Nb1 O8 Ti1 W2 (P2/m)
functional: DFT-PBE
mean density of states in a window of roughly ±0.4 eV centred on E_F: 0.486 states/eV per atom